Computed values

r²SCAN run on wurtzite AlN in which Si replaces 4.17% of the cations and C replaces 4.17% of the anions, zero pressure, one Al46Si2C2N46 SQS (remark: the same calculation in r2SCAN+rVV10 missed its lab check) finished: electromechanical coupling kt² = 6.3 %
LC-ωPBE-D3(BJ)/SMD//B3LYP-D4 run on SiGe oxide etching by acid hydrolysis with H3O⁺(aq) (cluster SiF3-OGe(OH)3, Si-O bond broken), 3 additional explicit water molecules, 1 M etchant, associative mechanism (remark: this method missed its lab check; in ωB97M-V/SMD it lies below a neighboring minimum, so is no barrier from that side; probably too high, as the hydronium must stay beside the bond) finished: Gibbs energy of the third transition state relative to the separated reactants (H transfer, 25 °C) = 48.6 kJ/mol
rev-vdW-DF2 run on surface-bound CH3C on the Al-terminated (001) plane of theta-phase CuAl2, surface cell area 1.46 nm² (remark: not checked against measurements; the surface itself rearranges; lies above a mixture of thinner and denser layers in rev-vdW-DF2) finished: mean formation energy per adsorbate (4.1 per nm², against CH4(g) and H2(g)) = 1.43 eV, mean formation energy per adsorbate (6.2 per nm², against CH4(g) and H2(g)) = 1.57 eV
CCSD(T)//ωB97X-D3(BJ) run on splitting of a free PtI3 molecule into neutral PtI2 and I fragments (remark: not checked against measurements; includes a large, rough spin-orbit shift) finished: bond dissociation energy at 0 K = 1.29 eV
r2SCAN+rVV10 run on AlN(0001) with a mixed 3:1 NH2:NH3 termination, one group on every top Al atom, RuO4 adsorbed, 1.00 nm² supercell (remark: the polar slab has an unscreened field) finished: shortest distance from the molecule's Ru to the surface's N = 3.24 Å, net Bader charge of the adsorbed molecule = -0.17 e
GGA-PBEsol run on Sc-doped rocksalt GaN with 25% of the cation sites substituted, zero pressure, one Ga36Sc12N48 SQS finished: lattice constant a = 4.291 Å
r²SCAN run on an extra Rh atom in amorphous Ti35Al15N50, relaxed from the largest voids, mean over sites (remark: a learned potential made the glass) finished: Bader charge of Rh (at the easiest hop's saddle) = -0.67 e, Bader volume of Rh (at the easiest hop's saddle) = 20.4 Å³, magnetic moment of Rh (at the easiest hop's saddle) = 0.0 μB, distance from Rh to its nearest atom (at the easiest hop's saddle) = 2.12 Å
HSE run on 3C-SiC (F-43m), Ge on Si's site, in its lowest form at each charge (remark: not checked against measurements) finished: isotropic principal value of the elastic dipole (positive if it expands the crystal) (charge 0) = 4.3 eV
PBE0-D3(BJ)//ωB97X-D3(BJ) run on the gas-phase dissociative electron attachment e⁻ + HfH2Cl → HfHCl + H⁻ (remark: not checked against measurements) finished: thermochemical threshold energy at 0 K = 2.52 eV
r²SCAN run on hexagonal SiC (4H, P6₃mc) with 1.3×10²¹ Ga atoms/cm³ occupying 2.78% of the Si positions, periodic array of neutral dopants, site beside 4 C (hexagonal), at the undoped r2SCAN lattice, site symmetry 3m (remark: not checked against measurements; another form is close in energy, and other methods may prefer it) finished: change from spin-orbit coupling in the Fermi level's depth in the band (undoped host with as many holes in rigid bands) = 0.004 eV
HSE06 on r2SCAN geometries run on a-InGaZnO4 (low density, 5.24 g/cc), O atom (bonded to 2 In and 1 Zn at 1.99 to 2.05 Å), defect-free, melt-quenched sample 1 (remark: such values missed their lab check; a learned potential made the glass) finished: quadrupole coupling C_Q of ¹⁷O = 5.25 MHz
PBE0-D3(BJ)//ωB97X-D3(BJ) run on gas-phase dissociative electron attachment e⁻ + n-C3F7I → n-C3F7 + I⁻, parent molecule: heptafluoro-1-iodopropane (remark: not checked against measurements) finished: thermochemical threshold energy at 0 K = -0.87 eV
PBE0-D3(BJ)//ωB97X-D3(BJ) run on gas-phase dissociative ionization e⁻ + NiH(dmap) → NiH⁺ + dmap + 2 e⁻, dmap: 1-dimethylamino-2-propoxo (remark: not checked against measurements) finished: thermochemical threshold energy at 0 K = 12.04 eV
PBEsol on r2SCAN+rVV10 geometries run on yttrium replacing hafnium paired with a vacancy of oxygen at the 180-degree domain wall on (010) in polar orthorhombic (Pca21) HfO2, wall: locally Pbca with tetragonal pattern reversed and polar layers in register, charge: +1, defect positions: (0, 0, 0) and (0.25, -0.25, 0.25) in nonpolar parent cell, site: O (CN 3), wall area per complex: 53 Å², wall motion: O crosses cation plane (remark: not checked against measurements; uncorrected for its images' field, which can attract the wall) finished: barrier for the wall to step through the defect (easier direction) = 0.893 eV, barrier for the wall to step through the defect (harder direction) = 0.988 eV, highest overall climb for the wall to pass the defect (easier direction) = 0.959 eV, highest overall climb for the wall to pass the defect (harder direction) = 0.988 eV
LC-ωPBE-D3(BJ)/SMD//B3LYP-D4 run on cleavage of the Si–Ge bond by aqueous F⁻ in the SiH2F-GeH3 cluster model of SiGe, 3 additional explicit water molecules, 1 M etchant, associative mechanism (remark: this method missed its lab check; in ωB97M-V/SMD it lies below a neighboring minimum, so is no barrier from that side) finished: Gibbs energy of the second transition state relative to the separated reactants (Si-O forms, 25 °C) = 57.1 kJ/mol
PBEsol at r2SCAN's lattice run on α-Al2O3, nearest-neighbor Hf_Al–C_Al pair, charge +2, C3 symmetry, local vibrational mode: the 2nd highest of 2, mostly of atoms other than the defect's C (remark: its lab check passed, but had no case like this) finished: harmonic wavenumber = 1034 cm-1
optB86b-vdW on r2SCAN geometries run on hexagonal NbB2 (niobium boride) (P6/mmm), Ru_i (remark: not checked against measurements; it pushes an atom of B off its site) finished: solution energy (against bulk Ru) = 6.61 eV
HISS run on all-amorphous HfO2/InGaZnO4 layer stack, at interface 1 (remark: one small model of the interface; the same calculation in HSE06 missed its lab check) finished: valence band offset (VBM of amorphous InGaZnO4 less that of amorphous HfO2) = -0.29 eV, conduction band offset (CBM of amorphous HfO2 less that of amorphous InGaZnO4) = 3.09 eV
r2SCAN+rVV10//rev-vdW-DF2 run on the reaction Co(iPr-amd)* → Co(CH3CH(CH3)NC(CH3)NC(CH3)CH3)* + H* on Co/Si-terminated CoSi(100), iPr-amd: N,N'-diisopropylacetamidinate (remark: the same calculation in rev-vdW-DF2 missed its lab check; the energy of spin polarization is rev-vdW-DF2's; the barrier may be too low, as DFT didn't follow the whole path; the slab's lower magnetic state isn't used) finished: activation barrier from the adsorbed reactant = 1.28 eV
LAK + Boltzmann transport run on L12 Al3Lu(111) under a thin melt-quenched SiO2 layer, layer areal density 40 atoms/nm², average of 2 samples, 120 Å² in-plane cell (remark: the same calculation in r2SCAN missed its lab check on pure metals; a learned potential made the layer) finished: diffuseness 1 - p of electron scattering (share of drift momentum lost, 0 if specular) = 0.828, added resistivity times thickness per surface of a thick film = 18.31 μΩ cm nm
HSE run on alpha-quartz SiO2, Au_Si, charge -2, spin 1/2, about C1 symmetry, nucleus: O with 2 Si at 1.59 to 1.64 Å, 4.73 Å from the atom with the most spin finished: isotropic ¹⁷O hyperfine coupling a = -7.06 MHz, axial ¹⁷O hyperfine coupling b (A∥ = a + 2b) = -0.98 MHz, quadrupole coupling eQVzz/h of ¹⁷O = -5.31 MHz, field-gradient asymmetry η = 0.24, net spin on the atom (in its Voronoi cell) = 0.006 electrons, net s spin on the atom (in its PAW sphere) = 0.001 electrons
transition-state theory on rev-vdW-DF2//r2SCAN+rVV10 run on bare (110) face of molybdenum, Mo(CO)6 adsorbed, 10 Pa gas pressure, 1.12 nm² cell (remark: this method missed its lab check on desorption; the adsorbed molecule has a nearly broken bond) finished: log10 of the equilibrium fractional coverage by the intact molecule, ignoring reactions (250 °C) = 0.0
r2SCAN with half a core hole run on indium gallium oxide (amorphous, 1 In per 1 Ga), O atom (neighbours Ga at 1.91 Å (which has 5 O), In at 2.09 Å (4 O), In at 2.13 Å (5 O); 3.06 Å from the defect) at an O vacancy (charge 0; the missing O was bonded to 2 In and 1 Ga; nearest metals In at 1.8 Å, In at 2.3 Å, Ga at 3.0 Å, Ga at 3.1 Å and Ga at 3.3 Å), broadened by 1 eV, energy scale aligned to the experimental peak of ZnO (remark: such values missed their lab check; a learned potential made the glass) finished: onset of the O K-edge absorption (where the cross-section reaches 0.25 Mb) = 530.91 eV, centroid of the O K-edge absorption (over 528 to 548 eV) = 538.71 eV, peak energy of the O K-edge absorption (1st of 3 peaks) = 534.9 eV, peak energy of the O K-edge absorption (2nd of 3 peaks) = 537.3 eV, peak energy of the O K-edge absorption (3rd of 3 peaks) = 539.9 eV
r2SCAN+rVV10//rev-vdW-DF2 run on the reaction CH3CCH* → CH3CC* + H* on Ni-terminated δ-Ni2Si(100) (axes b < a < c) (remark: not checked against measurements) finished: reaction energy (each species adsorbed separately) = 0.47 eV
PBE0-D3(BJ)//ωB97X-D3(BJ) run on the gas-phase ion-pair formation e⁻ + MoCpCl(CO)3 → MoCp(CO)3⁺ + Cl⁻ + e⁻ (remark: not checked against measurements) finished: thermochemical threshold energy at 0 K = 6.92 eV
r2SCAN-D4/SMD//B3LYP-D4 run on F⁻-promoted hydrolytic cleavage of the Si–N bond of Si(NH2)3-N(SiH3)2 (a cluster representing silicon nitride) in water, 3 additional explicit water molecules, 1 M etchant, associative mechanism (remark: this method missed its lab check; ωB97M-V's Si-N barriers are far below those from measured etch rates) finished: Gibbs energy barrier at 25 °C (largest rise from the reactants or any minimum reached first) = 76.4 kJ/mol, log10 of the Eyring rate per bond in s⁻¹ (25 °C, 1 mol/L of etchant) = -0.6
r2SCAN on HSE06 geometries run on ZnO (zinc oxide), nearest-neighbor V_Zn–Ga_Zn pair, charge 0, spin 1/2, about C1 symmetry, nucleus: O with 3 Zn at 2.00 to 2.01 Å, with the most spin finished: quadrupole coupling eQVzz/h of ¹⁷O = -6.31 MHz, net spin on the atom (in its Voronoi cell) = 0.543 electrons
r2SCAN+rVV10 on r2SCAN geometries run on one Mg atom dissolved in the fluorosilicate dielectric (SiOF) with 7% F, charge state +1, EF at midgap, averaged over the lowest-energy site of each cell (remark: not checked against measurements; the glass is a bond-switching model) finished: solution energy (against bulk Mg) = 0.38 eV, solution energy (against a free Mg atom) = -1.43 eV
scalar-relativistic Hartree-Fock run on pair of neutral Mo and Pd atoms in vacuum, lowest-lying state found, measured from the free-atom dissociation limit (remark: not checked against measurements) finished: interaction energy (2.2 Å apart) = 1.466 eV
HSE06 + a hydrogenic model with r2SCAN's band mass run on monoclinic WO3 (tungsten oxide) (P21/c), Si_i (remark: a lower state may be missing; the host's gap is unsure; this method missed its lab check) finished: transition level above valence band (+1/0) = 3.10 eV, transition level below conduction band (+1/0) = 0.01 eV
scalar-relativistic r2SCAN run on pair of neutral Y and Hg atoms in vacuum, classical trajectories on the repulsive branch of the lowest potential curve found, Hg impinging on stationary Y, laboratory impact energy (remark: not checked against measurements) finished: nuclear stopping cross section (at 326 eV) = 752 eV Å², nuclear stopping cross section (at 977 eV) = 1450 eV Å², nuclear stopping cross section (at 3256 eV) = 2780 eV Å², nuclear stopping cross section (at 9769 eV) = 4600 eV Å²
r²SCAN run on amorphous In-Ga-Zn oxide (In:Ga:Zn = 1:2:1), O vacancy (charge +1) (remark: not checked against measurements; a learned potential made the glass; such forms are almost never the stable ones; some sites may ionize in a larger cell; some sites aren't minima in HSE06) finished: standard deviation of the whole ESR pattern from In, Ga and H hyperfine splittings (mean over 33 sites) = 191.1 mT, standard deviation of the whole ESR pattern from In, Ga and H hyperfine splittings (lowest of 33 sites) = 24.6 mT, standard deviation of the whole ESR pattern from In, Ga and H hyperfine splittings (highest of 33 sites) = 712.6 mT, scatter (1σ) of the standard deviation of the whole ESR pattern from In, Ga and H hyperfine splittings (over 33 sites) = 182.1 mT